r2SCAN meta-GGA run on ZnMo2C [R3m, No. 160] finished: volume = 13.1 Å³/atom
GW (G0W0 from PBEsol) run on Ba2Si3O8 [P21], +1.5% biaxial strain in the (001) plane finished: theoretical band gap = 6.68 eV